{"formula": "Li₃S₈Sc₃Ti", "sg": "No. 166", "xc": "DFT-r2SCAN", "nearest neighbours (Ti–S) [Å]": 2.46, "nearest neighbours (Sc–S) [Å]": 2.57, "nearest neighbours (Li–S) [Å]": 2.63}
{"formula": "Nb2O(PO4)2", "sg": "Cmce", "xc": "DFT-r2SCAN", "nearest neighbours (P–O) [Å]": 1.49, "nearest neighbours (Nb–O) [Å]": 1.88}
{"formula": "Cr₅RuTa₆", "sg": "No. 71", "xc": "DFT-r2SCAN", "nearest neighbours (Ta–Cr) [Å]": 2.65, "nearest neighbours (Ta–Ru) [Å]": 2.71}
{"formula": "Bi₂LiMo₄O₁₆Rb", "sg": "No. 15", "xc": "DFT-r2SCAN", "nearest neighbours (Mo–O) [Å]": 1.73, "nearest neighbours (Li–O) [Å]": 2.02, "nearest neighbours (Bi–O) [Å]": 2.27, "nearest neighbours (Rb–O) [Å]": 2.78}
{"formula": "9R copper", "xc": "DFT-r2SCAN", "nearest neighbours (Cu–Cu) [Å]": 2.53}
{"formula": "HfSb", "sg": "No. 63", "xc": "DFT-r2SCAN", "nearest neighbours (Hf–Sb) [Å]": 2.82}
{"formula": "SrIrTeO6", "sg": "P-31c", "xc": "DFT-r2SCAN", "nearest neighbours (Te–O) [Å]": 1.95, "nearest neighbours (Ir–O) [Å]": 2.00, "nearest neighbours (Sr–O) [Å]": 2.53}
{"formula": "Mg2GaAs", "sg": "R-3m", "xc": "DFT-r2SCAN", "nearest neighbours (Ga–Ga) [Å]": 2.56, "nearest neighbours (Mg–As) [Å]": 2.58, "nearest neighbours (Mg–Ga) [Å]": 2.71}
{"formula": "IrLi₅O₅", "sg": "No. 12", "xc": "DFT-r2SCAN", "nearest neighbours (Li–O) [Å]": 1.92, "nearest neighbours (Ir–O) [Å]": 1.94}
{"formula": "GaGe₃Ni₃", "sg": "No. 148", "xc": "DFT-r2SCAN", "nearest neighbours (Ni–Ge) [Å]": 2.34, "nearest neighbours (Ni–Ga) [Å]": 2.42}
{"formula": "BiO₆PbPu", "sg": "No. 163", "xc": "r2SCAN+U", "nearest neighbours (Pu–O) [Å]": 2.01, "nearest neighbours (Bi–O) [Å]": 2.35, "nearest neighbours (Pb–O) [Å]": 2.55}
{"formula": "MgPtZn₂", "sg": "No. 59", "xc": "DFT-r2SCAN", "nearest neighbours (Pt–Zn) [Å]": 2.67, "nearest neighbours (Mg–Zn) [Å]": 2.69}
{"formula": "AgEu", "sg": "No. 62", "xc": "DFT-r2SCAN", "nearest neighbours (Ag–Ag) [Å]": 2.88, "nearest neighbours (Eu–Ag) [Å]": 3.25}
{"formula": "C₁₀H₆F₃LiN₆", "sg": "No. 2", "xc": "r2SCAN+rVV10", "nearest neighbours (C–H) [Å]": 1.09, "nearest neighbours (C–N) [Å]": 1.15, "nearest neighbours (C–F) [Å]": 1.33, "nearest neighbours (Li–N) [Å]": 1.99}
{"formula": "Al₃CuPt₂Zr₃", "sg": "No. 189", "xc": "DFT-r2SCAN", "nearest neighbours (Cu–Al) [Å]": 2.52, "nearest neighbours (Pt–Al) [Å]": 2.68, "nearest neighbours (Zr–Pt) [Å]": 2.82}
{"formula": "Ca2Ag3ZnSn4", "sg": "P-4m2", "xc": "DFT-r2SCAN", "nearest neighbours (Ag–Sn) [Å]": 2.67, "nearest neighbours (Zn–Sn) [Å]": 2.76, "nearest neighbours (Ca–Sn) [Å]": 3.36}